First-principles data

WGeSi [P4mm] / DFT-PBE (remark: doubtful: it includes the strain energy of another functional's geometry) / formation enthalpy -0.1 eV/atom
HfZr [P-6m2], 4.5 GPa / DFT-PBEsol / mean atomic volume 21 Å³ per atom